1. Na2LaPuO6 (P21/c, no. 14): r2SCAN+U volume 14.4 Å³/atom
2. Sr6Pt11Sn12 (Ibam, no. 72): r2SCAN volume 23.5 Å³/atom
3. CaSc3S4 (Cmmm, no. 65): r2SCAN elastic constant (C11) 165 GPa, elastic constant (C12) 29.3 GPa, elastic constant (C13) 86.0 GPa, elastic constant (C22) 222 GPa, elastic constant (C23) 28.2 GPa, elastic constant (C33) 165 GPa
4. Sr2YbMoO6 (P21/c, no. 14): r2SCAN+U electron effective mass 11.00 m_e
5. Ba2InZrO6 (P4/mmm, no. 123): r2SCAN mean Bader basin volume (Ba) 22.9 Å³, mean Bader basin volume (In) 10.7 Å³, mean Bader basin volume (Zr) 9.9 Å³, mean Bader basin volume (O) 14.0 Å³
6. CoV3(PO4)6 (P1, no. 1): r2SCAN+U gap slope with pressure 12.5 meV/GPa, computed gap slope with log volume -0.78 eV, computed least direct gap slope with log volume -0.57 eV, log moment slope with log volume 0.06, hydrostatic bulk modulus 62.0 GPa
7. Lu2SeS2 (Immm): r2SCAN+rVV10 volume 25.2 Å³/atom
8. C18H15BrNO3P (P-1, no. 2): r2SCAN with spin–orbit coupling valence spin splitting 0.00 meV, valence spin splitting coefficient α 0.00 eV Å, conduction spin splitting 0.00 meV, conduction spin splitting coefficient α 0.00 eV Å
9. Cu5Ge2S7 (Cc): r2SCAN electrons per atom (filled shells, Cu 3d) 9.7, band centre from the Fermi level (filled shells, Cu 3d) -2.08 eV, electrons per atom (filled shells, Ge 4s) 1.3, band centre from the Fermi level (filled shells, Ge 4s) -10.62 eV, electrons per atom (filled shells, Ge 4p) 2.2, electrons per atom (filled shells, S 3p) 4.7
10. ZnPtSbO6 (P-31c, no. 163): r2SCAN sizes of spin moments (with spin-orbit coupling, Pt) 0.13 μB, net spin moment (with spin-orbit coupling) 0.56 μB per formula unit
11. Cu(O2)F (Pmn21): HSE06 computed least direct gap 1.24 eV
12. EuHf(SO4)3 (R3c, no. 161): r2SCAN sizes of spin moments (with spin-orbit coupling, Eu) 6.70 μB, net spin moment (with spin-orbit coupling) 6.98 μB per formula unit
13. Y2NiFeO6 (P21/c): r2SCAN+U nearest neighbours (Fe–O) 1.95 Å, nearest neighbours (Ni–O) 1.98 Å, nearest neighbours (Y–O) 2.24 Å
14. CsNH2SO3 (P21/c, no. 14): r2SCAN nearest neighbours (N–H) 1.02 Å, nearest neighbours (S–O) 1.46 Å, nearest neighbours (Cs–O) 3.11 Å
15. Cs2AgAlCl6 (P-3m1): r2SCAN+rVV10 hole mass (in the ab plane) 9.8 m_e, hole mass (along c) 5.6 m_e
16. Ca3Y (P-6m2, no. 187): r2SCAN field gradient Vzz (Y) -0.13 ×10²¹ V/m², field gradient's asymmetry (Y) 0.00